Simulation summary

OFR2 predicts that MoPtTi [Cmmm] (remark: doubtful: it includes the strain energy of another functional's geometry) has an energy of formation of -0.44 eV/atom.